Simulation summary

crystal; space group; system; method; remark; result
trigonal Ga6PAs2Sb3; P3m1; -; DFT (r2SCAN); -; "lowest q = 0 optical phonon frequency ν_opt (minus sign if imaginary) 34.20 1/cm; average lattice thermal conductivity at room temperature 18.38 W m-1 K-1; κph(300 K) perpendicular to the c axis 20.80 W m-1 K-1; average lattice thermal conductivity of the isotopically pure crystal at room temperature 18.78 W m-1 K-1"
orthorhombic LiC2N3; Cmcm; -; HSE06+D3; -; lowest q = 0 optical phonon frequency ν_opt (minus sign if imaginary) 22.00 1/cm
cubic Rb3RhH6; Fm-3m; -0.8% axial strain in the [110] direction; MACE-MPA-0 (machine-learned potential); -; "elastic strain energy 0.102 meV atom⁻¹; uniaxial tensile stress (negative in compression) -0.258 GPa"
TiRhPtAl; I-4m2; -; SCAN; doubtful: it includes the strain energy of another functional's geometry; ΔEf -1.24 eV atom⁻¹